Simulation summary

Calculations on CoSb16Si15Te48 (R3, #146) with r2SCAN+rVV10 yield a rigidity modulus of 14 GPa and a Young's modulus E of 35 GPa.